When gaseous ZnH is calculated with PBE0-D3(BJ), the Zn-H distance (centre to ligand) is 1.599 Å, the intrinsic atomic orbital charge on the central Zn is 0.54 e and the Bader charge on the central Zn is 0.32 e.